First-principles data

[PBEsol, from the optical spectrum] BaMg2Hg2 in I4/mmm, wavelength: 555, thickness: 10: Drude plasma frequency = 5.33 eV
[r2SCAN, from the optical spectrum] PdPtSc2 in Fm-3m, No. 225: Drude plasma frequency = 6.07 eV
[r2SCAN+rVV10, from the optical spectrum] Au4Sr5Te3 in P-3m1, No. 164: Drude plasma frequency = 2.16 eV
[r2SCAN+rVV10, from the optical spectrum] InLuSn2 in P4/mmm, No. 123: Drude plasma frequency = 7.60 eV
[r2SCAN, from the optical spectrum] SrHg4 in Imma: Drude plasma frequency = 5.02 eV
[r2SCAN, from the optical spectrum] MgAg5Zn4 in P21: Drude plasma frequency = 4.44 eV
[r2SCAN, from the optical spectrum] K3Na2Hg3 in P63/mcm: Drude plasma frequency = 2.94 eV
[r2SCAN+rVV10, from the optical spectrum] InNa2Sn in P-3m1, No. 164: Drude plasma frequency = 1.91 eV
[r2SCAN+rVV10, from the optical spectrum] K2RbTe3 in Cmcm, No. 63: Drude plasma frequency = 4.26 eV
[r2SCAN+rVV10, from the optical spectrum] CuIn3PtSn in R3m, No. 160: Drude plasma frequency = 6.89 eV
[PBE, from the optical spectrum] In2ScSn2 in Cmmm, No. 65, wavelength: 300, thickness: 10: Drude plasma frequency = 5.18 eV
[r2SCAN+rVV10, from the optical spectrum] Cu2Sc in I4/mmm, No. 139: Drude plasma frequency = 4.71 eV
[r2SCAN+rVV10, from the optical spectrum] BrSZr in Pmmn, No. 59: Drude plasma frequency = 3.92 eV
[PBE, from the optical spectrum] MgNbPt in F-43m, No. 216, wavelength: 633, thickness: 10: Drude plasma frequency = 4.02 eV
[r2SCAN, from the optical spectrum] NSr3Tl in Pm-3m, No. 221: Drude plasma frequency = 1.97 eV
[r2SCAN, from the optical spectrum] AlCaIn in Pnma, No. 62: Drude plasma frequency = 3.39 eV
[PBEsol, from the optical spectrum] Au4Sn5 in I4/m, No. 87, wavelength: 633, thickness: 10: Drude plasma frequency = 5.15 eV
[r2SCAN, from the optical spectrum] PdSn2 in Cmce, No. 64: Drude plasma frequency = 5.26 eV
[PBEsol, from the optical spectrum] CSnTi3 in Pm-3m, No. 221, wavelength: 450, thickness: 10: Drude plasma frequency = 1.94 eV
[r2SCAN, from the optical spectrum] AlBeCu2 in Fm-3m, No. 225: Drude plasma frequency = 8.35 eV
[PBEsol, from the optical spectrum] Ni2ScZr3 in Fmm2, No. 42, wavelength: 633, thickness: 10: Drude plasma frequency = 2.88 eV
[PBEsol, from the optical spectrum] Mg17Sr2 in R-3m, No. 166, wavelength: 350, thickness: 10: Drude plasma frequency = 4.00 eV
[r2SCAN+rVV10, from the optical spectrum] Zr2SiAs3 in P-4m2: Drude plasma frequency = 3.85 eV
[r2SCAN, from the optical spectrum] CaCu4Sn2 in I4/mcm, No. 140: Drude plasma frequency = 5.01 eV